Computed values

With HISS, we obtain for orthorhombic ordered Ir₄CuAl₂.₅Ga₀.₅ (Amm2) (remark: doubtful: it includes the strain energy of another functional's geometry) a ΔE_mix vs. I4/mmm Ir₄CuGa₃ and I4/mmm Ir₄CuAl₃ of 3.168 meV/atom.